1. Y3Lu3Ru4In2 (I4/mmm): HISS average volume per atom 21.1 Å³ per atom